{"compound": "FeNaP", "space_group": "P4/nmm, tetragonal", "system": "(100) slab, 11.3 Å thick film", "method": "DFT (PBEsol)", "surface energy [J/m2]": 1.32}
{"compound": "CdHgOSe", "space_group": "Pca21", "system": "(100) surface, 10.0 Å film", "method": "MACE-MPA-0 (machine-learned potential)", "surface energy [J/m2]": 0.29}
{"compound": "In3PtSc4", "space_group": "P4/mmm, tetragonal", "system": "(110) slab, 11.4 Å thick film", "method": "hybrid DFT (HSE06)", "remark": "doubtful: it includes the strain energy of another functional's geometry", "surface energy [J/m2]": 1.02}
{"compound": "HfSiTi", "space_group": "Pnma, orthorhombic", "system": "(010) slab, 9.1 Å thick film", "method": "DFT (LDA)", "remark": "doubtful: it includes the strain energy of another functional's geometry", "surface energy [J/m2]": 2.43}
{"compound": "FeAsSe", "space_group": "P21/c", "system": "(010) surface, 11.6 Å film", "method": "HISS", "remark": "doubtful: it includes the strain energy of another functional's geometry", "surface energy [J/m2]": 1.11}
{"compound": "BaCa2Ga2Zn2", "space_group": "R-3m, rhombohedral", "system": "(11-20) slab, 4.5 Å thick film", "method": "hybrid DFT (HSE06)", "remark": "doubtful: it includes the strain energy of another functional's geometry", "surface energy [J/m2]": 0.63}
{"compound": "Hf4NiGe4", "space_group": "C2/m", "system": "(110) surface, 6.9 Å film", "method": "PET-OMat-S (machine-learned potential)", "surface energy [J/m2]": 1.88}
{"compound": "Si2TiW", "space_group": "Pmn2_1, orthorhombic", "system": "(100) slab, 4.0 Å thick film", "method": "DFT (LDA)", "remark": "doubtful: it includes the strain energy of another functional's geometry", "surface energy [J/m2]": 2.30}